First-principles data

[HSE06-D3(BJ)//r2SCAN+rVV10] otherwise H-covered Si(001) with a (2×1) reconstruction, reaction Cl* + H* → HCl(g) (recombinative desorption) at facing atoms of two dimer rows (Ge-Cl and Ge-H), cell cross-section 2.36 nm² parallel to the surface (remark: not checked against measurements; a state with two lone dangling bonds may have a lower, spin-polarized form): reaction energy (to the separated products) = 2.46 eV
[HSE06-D3(BJ)//r2SCAN+rVV10 with a ωB97M-V cluster correction] otherwise Cl-covered Si(001) with a (2×1) reconstruction, reaction Ga(C2H5)3(g) → Ga(C2H5)2* + C2H5* (dissociative adsorption) at the two atoms of one dimer (bare Si and bare Si), cell cross-section 2.36 nm² parallel to the surface (remark: not checked against measurements): reaction energy (from the separated reactants to the product) = -3.06 eV
[r2SCAN+rVV10//rev-vdW-DF2] AlFI2(a) → AlFI(a) + I(a) on CoAl(110)-Al/Co (remark: this method puts whole depositions too far uphill; an adsorbate has partly split; a bond is so stretched that an adsorbate may be little more than its pieces; the slab's lower magnetic state isn't used): reaction energy (each species adsorbed separately) = -0.51 eV
[r2SCAN+rVV10//rev-vdW-DF2] the reaction Zn(C2H5)2F* → Zn(C2H5)F* + C2H5* on W(110) (remark: this method puts whole depositions too far uphill; an adsorbate has partly split): reaction energy (each species adsorbed separately) = -0.91 eV
[r2SCAN+rVV10] Ta3N5 (amorphous), reaction Ta-N + H2O → Ta-OH + H-N of one molecule with one Ta-N bond, single typical site: bond length 1.91 Å, Ta under attack with 4 N neighbors, departing N with 3 Ta neighbors and angles to the bond of 109° and 133° (remark: this method missed its lab check on reaction energies; a learned potential made the glass; other bonds change too; the search is unsure in glasses with a metal; the molecule splits at another bond first; the attacked bond doesn't fully break): reaction energy (from the free gas and the empty glass, negative if favourable) = -1.42 eV
[ωB97M-V//r2SCAN+rVV10] hydroxylated monoclinic HfO2(-111) with 2.3×10¹⁴ cm⁻² terminal and 2.3×10¹⁴ cm⁻² bridging OH groups, reaction O-H* + TaCl5 → O-TaCl4* + HCl (first ligand exchange), cell cross-section 1.31 nm² parallel to the surface (remark: not checked against measurements): reaction energy (from the separated reactants to the separated products, at the best site found) = -2.30 eV
[r2SCAN+rVV10//rev-vdW-DF2] the reaction SiH3SiH* → SiH3* + SiH* on Si/Ti-terminated C54-TiSi2(131) (axes a < b < c) (remark: not checked against measurements; an adsorbate has partly split): reaction energy (each species adsorbed separately) = -0.71 eV
[optB88-vdW//rev-vdW-DF2] breakdown of Ti(HI)(NH)I2 already adsorbed on N/Ti-terminated TiN(100) into Ti(NH)I2* and HI* (remark: this method puts whole depositions too far uphill): reaction energy (each species adsorbed separately) = 0.06 eV
[r2SCAN+rVV10//rev-vdW-DF2] the reaction CH2C(O)CHCC* → CCCHCO* + CH2* on Ru(10-11) (remark: not checked against measurements): reaction energy (each species adsorbed separately) = 0.08 eV
[optB88-vdW//rev-vdW-DF2] H atom transfer from adsorbed CH3CH2CH2CH to the Al-terminated Al3Ti(110) surface, leaving CH3CH2CH2C* (remark: not checked against measurements): reaction energy (each species adsorbed separately) = 0.19 eV
[rev-vdW-DF2] reaction Co(tmeda)Cl2* → Co(CH3N(CH2)CH2CH2N(CH3)CH3)Cl2* + H* on Si-terminated CoSi2(111), tmeda: tetramethylethylenediamine (remark: this method puts whole depositions too far uphill): reaction energy (each species adsorbed separately) = -0.38 eV
[r2SCAN+rVV10//rev-vdW-DF2] splitting of N(CH3)2* into CH3N* and CH3* on Al-terminated γ-TiAl(110) (remark: not checked against measurements; the slab's lower magnetic state isn't used): reaction energy (each species adsorbed separately) = -0.47 eV
[RPBE//r2SCAN+rVV10] clean GaN(10-10), with one Sc atom in the nearest like top site that isn't bonded to the site, reaction NH3(g) → NH2* + H* (dissociative adsorption; NH2 goes to the Ga atom and H to the N atom) at two bonded surface atoms (bare Ga and bare N), 1.32 nm² cell (remark: not checked against measurements): reaction energy (from the separated reactants to the product) = -2.15 eV
[rev-vdW-DF2] reaction Ti(C6H6)* → Ti(cyclo[CCHCHCHCHCH])* + H* on Si-terminated TiSi(210) (axes b < c < a) (remark: this method puts whole depositions too far uphill): reaction energy (each species adsorbed separately) = -0.08 eV
[r2SCAN+rVV10//rev-vdW-DF2] reaction C5H6* → C5H5* + H* on the Ni(111) surface (remark: not checked against measurements): reaction energy (each species adsorbed separately) = -0.73 eV
[r2SCAN+rVV10] bare Mo(110), reaction MoO2Cl2 → MoO2Cl* + Cl* at a full inhibitor layer of hexamethyldisilazane (bound by SiMe3(NHSiMe3) → SiC3H10N* + SiC3H9*; 1.3 per nm²), 1.54 nm² cell (remark: not checked against measurements; the inhibitors move aside, over an unknown barrier): reaction energy (from the separated reactants to the adsorbed products) = -4.35 eV
[rev-vdW-DF2] dissociation of adsorbed Al(N(CH3)2)(Me-amd) into Al(N(CH3)2)* and Me-amd* on Al/Ir-terminated IrAl(110), Me-amd: N,N'-dimethylacetamidinate (remark: this method puts whole depositions too far uphill): reaction energy (each species adsorbed separately) = 0.43 eV
[r2SCAN+rVV10//rev-vdW-DF2] ligand-elimination step CuI* + Si* → Cu* + SiI* on Cu(111) (remark: this method puts whole depositions too far uphill): reaction energy (each species adsorbed separately) = 0.48 eV
[RPBE//rev-vdW-DF2] the reaction Al(CH3)3Cl* + Rh(CO)2* → Al(CH3)2Cl* + Rh(CH3)(CO)2* on Rh(111) (remark: this method puts whole depositions too far uphill; a pose with a barely broken bond is lower): reaction energy (each species adsorbed separately) = -0.86 eV
[optB88-vdW//r2SCAN+rVV10] amorphous Al2O3 with 7.2 OH per 100 Å² of surface, reaction [C6H6N]* + MoO2Cl2 → Cl* + [C6H6N]MoO2Cl at a full inhibitor layer of aniline (bound by aniline + OH* → C6H6N* + H2O; 4.5 per nm²), cell footprint 1.11 nm² (remark: not checked against measurements; one patch of a glass that a learned potential made; the slab has a lower form): reaction energy (from the separated reactants to the separated products) = 0.35 eV
[r2SCAN+rVV10] β-Si3N4(0001) with 6.0 OH and 6.0 NH per nm², reaction O-H* + Ru(EtCp)(dmpd) → O-Ru(dmpd)* + EtCpH (Ru(EtCp)(dmpd) = (2,4-dimethylpentadienyl)(ethylcyclopentadienyl)ruthenium), 1.50 nm² cell (remark: not checked against measurements; the slab has a lower form): reaction energy (from the separated reactants to the adsorbed products) = 0.27 eV, reaction energy (from the separated reactants to the separated products) = 1.56 eV, desorption energy of the gaseous product = 1.30 eV
[rev-vdW-DF2] the reaction CH2COH* → CH2CO* + H* on Ir(111) (remark: not checked against measurements): reaction energy (each species adsorbed separately) = -0.07 eV
[HSE06-D3(BJ)//r2SCAN+rVV10] H/Ge(100)-(2×1) at one H per dimer atom, reaction SnCl4 → SnCl3* + Cl*, cell footprint 1.28 nm² (remark: not checked against measurements): reaction energy (from the separated reactants to the adsorbed products) = -1.04 eV
[RPBE//rev-vdW-DF2] the reaction CH3CHCH2* → CH3CHCH* + H* on Al/Ni-terminated NiAl(110) (remark: not checked against measurements): reaction energy (each species adsorbed separately) = 0.31 eV